Calculated properties

Calculations on Mo(CO)6 adsorbed on a full inhibitor layer of butyl(dimethylamino)dimethylsilane (bound by SiMe2(nBu)(NMe2) + H* → SiC6H15* + C2H7N; 2.7 per nm²) on amorphous Al2O3 with 7.2 OH per nm² (1.11 nm² cell) with HSE06-D3(BJ)//r²SCAN+rVV10 (remark: not checked against measurements; one patch of a glass that a learned potential made; the slab has a lower form) yield a ΔE_ads for the molecularly adsorbed state (negative = stable) of -0.50 eV.